{"compound": "gaseous Hf(SiMe3)Cl3", "system": "name: trichloro(trimethylsilyl)hafnium", "method": "G0W0@ωB97X-D3(BJ)//ωB97X-D3(BJ)", "remark": "not checked against measurements", "binding energy of occupied level 7, counted from the highest, with levels of like energy grouped [eV]": 13.8, "binding energy of occupied level 8, counted from the highest, with levels of like energy grouped [eV]": 13.9, "binding energy of occupied level 9, counted from the highest, with levels of like energy grouped [eV]": 14.5, "binding energy of occupied level 10, counted from the highest, with levels of like energy grouped [eV]": 15.6, "binding energy of occupied level 11, counted from the highest, with levels of like energy grouped [eV]": 22.1, "binding energy of occupied level 12, counted from the highest, with levels of like energy grouped [eV]": 22.9}
{"compound": "tetragonal HfSiO₄", "space_group": "I4₁/amd, no. 141", "system": "Si_Hf–N_O complex, charge -2, spin 1/2, about C1 symmetry, nucleus: O with 1 Si at 1.59 Å and 1 Hf at 2.07 Å, 2.81 Å from the atom with the most spin", "method": "r2SCAN on HSE06 geometries", "oxygen-17 quadrupole coupling constant (QCC) [MHz]": -2.63, "local spin population from Voronoi analysis [electrons]": 0.047}
{"compound": "amorphous In-Ga-Zn oxide (In:Ga:Zn = 2:3:1)", "system": "Ga atom (bonded to 4 O; 3.81 Å from the defect) at an O vacancy holding one H (charge +1; as H on metal; the missing O was bonded to 2 Ga and 1 Zn; nearest metals Ga at 1.7 Å, Zn at 2.2 Å, Ga at 2.2 Å, Zn at 2.8 Å and Ga at 3.2 Å)", "method": "LAK on r2SCAN geometries", "remark": "such values missed their lab check; a learned potential made the glass; includes a lasting rearrangement of the glass", "nuclear quadrupole coupling constant C_Q of ⁷¹Ga [MHz]": 20.7}
{"compound": "Rh(CH₂CHCH₂)* + O* → Rh(CH₂CHCH)* + OH* step on the (100) surface of Rh", "method": "RPBE//rev-vdW-DF2", "remark": "this method puts whole depositions too far uphill", "reaction energy E_rxn, non-interacting separate adsorbates [eV]": -0.24}
{"compound": "the gas-phase dissociation Ti(CH2Ph)Cl3⁺ → Ti(CH2Ph)Cl2⁺ (rearranged) + Cl", "method": "ωB97M-V//ωB97X-D3(BJ)", "remark": "not checked against measurements", "dissociation energy at 0 K [eV]": 2.36}
{"compound": "4H-SiC slab with a bare (112̄0) face", "system": "C atom (bonded to 3 H and N; the lower in binding energy of 2 such) of intact adsorbed SiMe3(NMe2), adsorbed at an areal density of 0.93/nm²", "method": "r2SCAN+rVV10", "remark": "at best metastable, as a reacted form is lower", "C-H bond distance [Å]": 1.09, "C-N bond distance [Å]": 1.50, "perpendicular height above the outermost heavy atom of the adsorbate-free substrate [Å]": 2.3}
{"compound": "the reactant complex of the gas-phase protolysis Ru(Me-amd)2(CO)2 + HCOOH → Ru(Me-amd)(HCOO)(CO)2 + HMe-amd", "system": "singlet; HMe-amd: N,N'-dimethylacetamidine, Me-amd: N,N'-dimethylacetamidinate", "method": "PBE0-D3(BJ)//ωB97X-D3(BJ)", "remark": "not checked against measurements", "enthalpy change from the free reactants at 298 K [kJ/mol]": -49.0}
{"compound": "reaction Ru(C2H5)Cp(CO)2* → RuCp(CO)2* + C2H5* on Ru(10-11)", "method": "harmonic transition-state theory on RPBE//rev-vdW-DF2", "log10 of the forward rate constant in s⁻¹ at 200 °C": 6.5, "log10 of the forward rate constant in s⁻¹ at 300 °C": 7.9}
{"compound": "BN", "system": "recoiling B atom, hexagonal BN structure, bonded to 3 N, 192-atom cell at 0 K, at r2SCAN+rVV10's lattice, kicked about 3° off [-1010], 3° from pointing at a bonded neighbour, on a line that passes 0.1 Å from the N atom 1.4 Å ahead, one trajectory after a recoil of 39.1 eV", "method": "r2SCAN molecular dynamics", "kinetic energy of the primary knock-on atom at 2.13 fs [eV]": 23.57, "kinetic energy of the primary knock-on atom at 3.02 fs [eV]": 7.02, "kinetic energy of the primary knock-on atom at 4.66 fs [eV]": 0.93, "kinetic energy of the primary knock-on atom at 6.96 fs [eV]": 2.85, "kinetic energy of the primary knock-on atom at 10 fs [eV]": 4.18, "kinetic energy of the primary knock-on atom at 16.06 fs [eV]": 2.98}
{"compound": "ferroelectric orthorhombic HfO₂", "system": "V_O–Sr_Hf complex, most stable geometry for each charge state", "method": "r2SCAN meta-GGA", "remark": "the supercell may bias an open shell's anisotropy; not checked against measurements", "dE_f/dε_∥ ((001) biaxial strain, tension positive, charge state -1, EF = E_VBM) [meV/%]": -145, "slope of defect formation energy vs. tensile strain, uniaxial stress along [100], charge -1, Fermi level at the valence band edge [meV/%]": -35}
{"compound": "HfZrO4", "space_group": "Pc", "system": "C on O's site next to Y on Zr's site, polar orthorhombic phase, Hf and Zr in alternate (001) planes, charge 0, spin 1/2, on the O site with 2 Hf and 1 Zr at a mean 2.11 Å, about C1 symmetry, nucleus: Hf with 6 O at 2.09 to 2.38 Å and 1 C at 2.21 Å, 2.21 Å from the atom with the most spin", "method": "HSE06 hybrid DFT", "remark": "this charge is never the stable one; the isotropic part lacks core polarization", "isotropic component of the ¹⁷⁷Hf hyperfine tensor [MHz]": 76.5, "¹⁷⁷Hf dipolar HFC A_dip (A∥ = A_iso + 2A_dip) [MHz]": 10.2}
{"compound": "monoclinic InGaZnO₄", "space_group": "P2/m, no. 10", "system": "V_In–Li_Zn complex, cation-ordered model, 6-fold O-coordinated In site, mean neighbour distance 2.19 Å, spin moment 1 μB at charge -1 and 2 μB at charge -2, higher-energy local minimum at charge -1", "method": "HSE06 + one-dimensional multiphonon theory", "remark": "may be a broken-symmetry spin state; one charge is never the lowest (negative U); the carrier's state changes on the way, so the curve is extrapolated; from an extrapolated curve; such values missed their lab check badly, and real capture can be far faster", "direct multiphonon-emission cross section for conduction-band electron capture at 300 K, q = -1 [cm²]": 8.3e-20, "direct multiphonon-emission cross section for conduction-band electron capture at 150 K, q = -1 [cm²]": 5.9e-21, "direct multiphonon-emission cross section for conduction-band electron capture at 450 K, q = -1 [cm²]": 3.7e-19, "nonradiative electron capture coefficient at 300 K, direct multiphonon emission, for a center initially in charge state -1 [cm³/s]": 1.9e-12}
{"compound": "amorphous In-Zn-O with In:Zn = 1:1", "system": "O atom (bonded to 3 In and 1 Zn at 1.95 to 2.18 Å), defect-free, melt-quenched sample 7", "method": "HSE06 on r2SCAN geometries", "remark": "such values missed their lab check; a learned potential made the glass; the sign means little, as η is near 1", "¹⁷O quadrupole coupling constant (C_Q) [MHz]": 1.70}
{"compound": "one Zr atom on free-standing monolayer 1T-ZrS2 with one S vacancy in the upper face", "method": "r2SCAN+rVV10", "remark": "not checked against measurements", "through-plane migration barrier across the sheet from the deepest site [eV]": 2.29}
{"compound": "amorphous multicomponent oxide with In, Ga and Zn cations in a mole ratio of 1:3:6", "system": "O atom (neighbours Ga at 1.82 Å (which has 3 O), Ga at 1.87 Å (4 O), Zn at 2.04 Å (4 O); 1.71 Å from the defect) at an O vacancy holding one H (charge 0; as H on metal; the missing O was bonded to 2 Ga and 1 Zn; nearest metals Ga at 1.7 Å, Zn at 2.0 Å, Ga at 2.3 Å, Zn at 3.2 Å and Ga at 3.3 Å)", "method": "r2SCAN meta-GGA", "remark": "not checked against measurements; a learned potential made the glass; this form is never the stable one in HSE06", "one-third of the trace of the ¹⁷O hyperfine tensor [MHz]": -28.3, "¹⁷O hyperfine coupling Axx (smallest-magnitude principal value) [MHz]": -16.1, "intermediate-magnitude ¹⁷O A-tensor principal component [MHz]": -16.3, "¹⁷O hyperfine tensor eigenvalue of greatest magnitude [MHz]": -52.6}
{"compound": "cubic diamond (C)", "system": "Sn_C–Mg_C complex, most stable geometry for each charge state", "method": "r2SCAN meta-GGA", "defect relaxation volume for q = 0 [Å³]": 23.0, "rate of change of formation energy with (001) in-plane biaxial tensile strain at charge 0 [meV/%]": -1153, "strain derivative of the defect formation energy for uniaxial stress along [110] (tensile strain positive), charge state 0, minimum over defect orientations [meV/%]": -732, "strain sensitivity of the defect formation energy under [110] uniaxial tensile stress, signed maximum over orientations (q = 0) [meV/%]": -406}
{"compound": "Al_i in amorphous As₂Se₃", "system": "EF at midgap", "method": "PBEsol on r2SCAN geometries", "remark": "the same calculation in r2SCAN missed its lab check; a learned potential made the glass; the guest binds to a flaw of the glass in some cells", "most stable charge state [e]": 1}
{"compound": "low-cristobalite SiO₂(101) with 4.9 F per nm²", "system": "etch step (*O)SiF3 + F(g) → *O• + SiF4(g) (F• breaking the last Si-O back bond, from the Si side; once the site has reacted with 2 HF), surface area of 1.63 nm² per cell", "method": "HSE06-D3(BJ)//r2SCAN+rVV10 with a CCSD(T) cluster correction", "remark": "not checked against measurements", "ΔE_ads before reaction (negative if bound) [eV]": -0.01, "ΔE_rxn (separated reactants → separated products) [eV]": -0.48, "energy change from the separated reactants to the products as adsorbed, desorption not included [eV]": -0.82, "product desorption energy [eV]": 0.34}
{"compound": "amorphous In-Zn-O with In:Zn = 5:1", "system": "H atom (neighbours In at 1.77 Å (which has 5 O), Zn at 1.85 Å (4 O); nearest O at 2.27 and 2.48 Å) at interstitial H (charge -1; as H on metal; nearest metals In at 1.8 Å, Zn at 1.9 Å, In at 2.8 Å, Zn at 2.9 Å and In at 2.9 Å)", "method": "HSE06 on r2SCAN geometries", "remark": "such values missed their lab check, which had only other elements; a learned potential made the glass; usually not the lowest form at this charge", "electric quadrupole coupling constant C_Q of the ²H nucleus [MHz]": 0.075, "electric field gradient asymmetry parameter": 0.02}
{"compound": "aluminum-substituted ZrO₂ in the ferroelectric o-phase (Pca21) with a cation doping level of 6.25%, a compensating vacancy concentration of 1.56% of O sites and sequential dopant filling of adjacent (001) cation layers", "system": "zero stress, Zr₃₀Al₂O₆₃ supercell, homogeneous switching via Pbcm with O atoms crossing the cation planes", "method": "r2SCAN+rVV10", "cell volume per cation at the saddle point [Å³]": 32.81, "computed energy band gap (at the transition state) [eV]": 4.27}
{"compound": "Sn–O bond cleavage in Sn(OH)F₂-OSn(OH)₃ (a cluster model of SnO₂) by H₂O₂ in aqueous solution with the reagent's O–O bond left intact", "system": "1 M etchant, 3 more waters treated explicitly, bond from the metal to the incoming group forms first", "method": "PBE0-D3(BJ)/SMD//B3LYP-D4", "remark": "this method missed its lab check; the change with temperature is unreliable; rough, as its top isn't a saddle; the metal has fewer neighbors than in many solids, so may react far more easily than its film; the metal may hold too few waters; ωB97M-V's barriers on metals are below measured ones; forms with a further bridge, which can be much lower, were left out", "log10 k (Eyring, per bond, k in s⁻¹, 80 °C, 1 M etchant)": 4.6}
{"compound": "amorphous In-Ga-O with In:Ga = 1:2", "system": "O atom (bonded to 2 In and 1 Ga; 3.89 Å from the defect) at interstitial H (charge -1; as H on metal; nearest metals Ga at 1.8 Å, In at 2.0 Å, In at 2.7 Å, Ga at 3.2 Å and In at 3.4 Å)", "method": "r2SCAN meta-GGA", "remark": "not checked against measurements; a learned potential made the glass; usually not the lowest form at this charge; without the cell's charged background, about 0.2 eV higher per unit of positive charge; with the core hole its sign may differ", "O 1s XPS binding energy shift (initial-state approximation) referenced to the mean of all O sites in the defect-free film [eV]": -0.34, "initial-state chemical shift of the O 1s XPS binding energy from the same atom's defect-free value [eV]": -0.01}
{"compound": "transition state of the gas-phase protolysis Pt(CH2CHCH2)2 + CH3C(O)OH → Pt(CH2CHCH2)(CH3C(O)O) + CH3CHCH2", "system": "singlet-state reaction", "method": "ωB97X-D3(BJ)", "length of the breaking Pt–C bond [Å]": 2.14, "MBO(Pt–C) for the breaking bond": 0.88, "length of the breaking H–O bond [Å]": 1.18, "MBO(H–O) for the breaking bond": 0.49, "forming Pt–O bond length [Å]": 2.13, "Mayer bond order of the incipient Pt···O bond": 0.37}
{"compound": "Al2O3 on Ge(001)", "system": "Ge atom (bonded to 1 N at 1.92 Å and 3 Ge at 2.49 to 2.57 Å; bonded to the added N; 1.8 Å into the Ge from the interface) at a Ge dangling bond (backed by three Ge) with N in place of the Ge (charge -2; 1.2 Å into the Ge from the interface) in a stack", "method": "HSE06 ΔSCF", "remark": "atoms' shifts narrowly missed their lab check; one small model of the interface", "Ge 2p core-level shift relative to the same atom in the defect-free structure [eV]": -0.45}
{"compound": "amorphous Si₄₀C₄₄H₆₀ (SiC:H, [H] = 42 at.%)", "system": "reaction Si-C + H2S → Si-SH + H-C of one molecule with one Si-C bond, one representative site: d(Si–C) = 1.88 Å, attacked Si neighbors 4 C, leaving C neighbors 2 H + 2 Si, ∠Si–C–X = 107°, 108°, 111° from this bond", "method": "rev-vdW-DF2 on r2SCAN+rVV10 geometries", "remark": "the same calculation in r2SCAN+rVV10 missed its lab check on reaction energies; the glass is a bond-switching model", "reaction energy ΔE referenced to the isolated molecule and the bare glass, negative if favorable [eV]": 1.62}
{"compound": "O diffusion along the coincidence interface of W(001) with TiN(001)", "system": "matched at 8:9 surface cells, rotated by 45°, TiN strained by -0.2% and -0.2%", "method": "r2SCAN meta-GGA", "remark": "this method missed its lab check; an idealized interface", "energy change on segregation from the lowest-energy site in bulk W (negative if energetically favourable) [eV]": -3.96}
{"compound": "amorphous In-Zn-O with In:Zn = 1:5", "system": "O atom (of a hydroxyl; neighbours Zn at 1.99 Å (which has 4 O), Zn at 2.04 Å (4 O), Zn at 2.16 Å (5 O); H at 1.024 Å; 1.02 Å from the defect) at interstitial H (charge +1; as a hydroxyl; nearest metals Zn at 2.2 Å, Zn at 2.4 Å, Zn at 2.5 Å, Zn at 2.6 Å and Zn at 3.0 Å)", "method": "LAK with a full core hole on r2SCAN geometries", "remark": "such values missed their lab check; a learned potential made the glass; includes a lasting rearrangement of the glass", "shift in the O K-edge absorption threshold with respect to the same atom without the defect [eV]": 1.49, "shift in the center of gravity of the O K-edge absorption relative to the same atom without the defect [eV]": 1.26}
{"compound": "amorphous Ga-Zn-O with Ga:Zn = 5:1", "system": "Ga atom (bonded to 5 O; to 6 O without the defect; 3.31 Å from the defect) at an O vacancy with one H 2.1 Å away (charge -1; as H on metal; the missing O was bonded to 3 Ga; the metals nearest to the vacant site are Ga at 1.5 Å, Ga at 1.6 Å, Ga at 2.1 Å, Ga at 3.2 Å and Zn at 3.3 Å)", "method": "r2SCAN meta-GGA", "remark": "not checked against measurements; a learned potential made the glass; metals trap two of the electrons; without the cell's charged background, about 0.2 eV higher per unit of positive charge; with the core hole its sign may differ", "Ga 1s XPS binding energy shift (initial-state approximation) referenced to the mean of all Ga sites in the defect-free film [eV]": -0.50, "initial-state chemical shift of the Ga 1s XPS binding energy from the same atom's defect-free value [eV]": -0.16}
{"compound": "Al(CH3)2 adsorbed on Al-terminated Ni2Al3(10-11)", "method": "rev-vdW-DF2", "remark": "this method missed its lab check", "formation energy relative to Al(s), CH₄(g) and H₂(g) [eV]": 0.44}
{"compound": "Sb substituting for W in free-standing monolayer 2H-WSe₂", "method": "HSE06 hybrid DFT", "remark": "a charge is only barely stable; such values missed their lab check", "(+/0) defect level above the top of the valence band [eV]": 0.11, "(+/0) defect level below the bottom of the conduction band [eV]": 1.96, "ε(+1/0) vs. vacuum [eV]": -5.36}
{"compound": "bixbyite In2O3", "space_group": "Ia-3", "system": "Br on O's site, charge +2, spin 1/2, about C1 symmetry, nucleus: In with 5 O at 2.06 to 2.22 Å and 1 Br at 2.97 Å, 5.12 Å from the atom with the most spin", "method": "HSE06 hybrid DFT", "remark": "the isotropic part lacks core polarization", "¹¹⁵In HFC tensor principal value closest to zero [MHz]": -41.1, "intermediate-magnitude principal value of the ¹¹⁵In hyperfine tensor [MHz]": -47.5, "A(¹¹⁵In) principal value (largest in magnitude) [MHz]": -48.0}
{"compound": "GaN", "system": "Sn_Ga–Fe_Ga complex, charge 0, spin 2, about Cs symmetry, nucleus: Ga with 4 N at 1.91 to 1.96 Å, 3.13 Å from the atom with the most spin, mean of 2 alike", "method": "r2SCAN on HSE06 geometries", "remark": "the isotropic part lacks core polarization; in a test radical the isotropic part was over 25% off the all-electron value", "A_iso(⁶⁹Ga) [MHz]": 12.2, "b(⁶⁹Ga) (axial hf term, A∥ = a + 2b) [MHz]": 0.75}